Computed values

crystal, case, method, remark, transition level above valence band of monoclinic HfO2 (+4/+3) [eV], transition level above valence band of monoclinic HfO2 (+3/+2) [eV]
V_O–2H complex near the interface of m-HfO2(001) on a-SiO2, "d_int = 2.0 Å (in a-SiO2, from interface #1)", HISS, one site in one model; a metastable level in HSE06; the passivant doesn't stay bonded at the defect; the same calculation in HSE06 missed its lab check, 4.52, 1.49